Computed values

Formula; Space group; System; Method; Remark; 3rd shortest B–Ga distance, counting neighbors of B and of its unrelaxed position [angstrom]; k_stretch(B–Ga) for the 3rd closest Ga to B among those adjacent to it or to its initial site [eV/Å²]
ZnInGaO₄; R3m, no. 160; B_O center, ordered model, (3 Ga + 1 Zn)-coordinated O site, charge +3, B relaxed off the site, like an interstitial beside a vacancy; r2SCAN meta-GGA; its structure depends on the supercell's size; 4.07; 0.3